Computed values

Q: What does r²SCAN give for orthorhombic Ca2Au3In [Fmmm, #69]?
A: The EFG V_zz (In) is 25.6 ×10²¹ V/m², the η_Q(In) is 0.06, the abs(C_Q) for In is 477 MHz and the max. NQR freq. (In) is 79.5 MHz.

Q: What does r²SCAN give for tetragonal Ca2CrPt7P3 [I-4m2, #119]?
A: The net magnetic moment μ is 0.00 μB per atom.

Q: What does r²SCAN give for Sr2PtInO6 [P21/c]?
A: The number of 2p electrons per oxygen atom in filled states is 5.0 and the barycentre of the filled part of the O 2p band referenced to the Fermi energy is -2.53 eV.

Task: estimate the r²SCAN result for trigonal MgPd2ZnAl2 [P-3m1, #164].
Answer: EFG V_zz (Mg) 0.37 ×10²¹ V/m², η_Q(Mg) 0.00, abs(C_Q) for Mg 1.77 MHz, max. NQR freq. (Mg) 0.532 MHz, EFG V_zz (Pd) 0.18 ×10²¹ V/m² and η_Q(Pd) 0.00